Calculations on a regular O atom (as a self-trapping site) near the interface of amorphous HfO2 on amorphous In3GaZn2O8 (5.3 Å into the amorphous HfO2 from interface 2, at a site bonded to 2 Hf, Fermi level at the VBM of amorphous In3GaZn2O8) with HSE06 (remark: one site in one model; the carrier is trapped on other atoms nearby; not checked against measurements) yield an E_form in charge state q = +1, referenced to the as-built neutral configuration of -0.68 eV.

With HSE06, we obtain for a regular Si-Si bond near the interface of SiO2 on Si0.75Ge0.25(001) strained to Si (1.6 Å into the Si0.75Ge0.25 from interface 1, at a site bonded to 1 O + 3 Si, Fermi level at the VBM of Si0.75Ge0.25) (remark: one site in one model; not checked against measurements) an E_form in charge state q = +2, referenced to the as-built neutral configuration of 1.42 eV, an E_form in charge state q = +1, referenced to the as-built neutral configuration of 1.12 eV and an E_form in charge state q = 0, referenced to the as-built neutral configuration of 0.00 eV.

With HISS, we obtain for a regular O atom (as a self-trapping site) near the interface of SiO2 on Si3N4 (1.7 Å into the amorphous SiO2 from interface 2, at a site bonded to 2 Si, Fermi level at the VBM of amorphous Si3N4) (remark: one site in one model; not checked against measurements) an E_form in charge state q = 0, referenced to the as-built neutral configuration of 0.00 eV.

With r2SCAN, we obtain for a normal Si-Si bond near the interface between SiO2 and Si0.5Ge0.5(001) strained to the Si lattice constant (1.6 Å into the Si0.5Ge0.5 from interface 1, at a site bonded to 1 Ge + 1 O + 2 Si, Fermi level at the VBM of Si0.5Ge0.5) (remark: one site in one model; not checked against measurements) an E_form in charge state q = +1, referenced to the as-built neutral configuration of 1.56 eV and an E_form in charge state q = 0, referenced to the as-built neutral configuration of 0.00 eV.

With r2SCAN, we obtain for a regular Si atom (as a self-trapping site) near the interface of HfO2/SiO2 on Si0.75Ge0.25(001) strained to Si (0.9 Å into the amorphous SiO2 from interface 3, the second interface of SiO2 with HfO2, at a site bonded to 4 O, Fermi level at the VBM of Si0.75Ge0.25) (remark: one site in one model; not checked against measurements) an E_form in charge state q = 0, referenced to the as-built neutral configuration of 0.00 eV.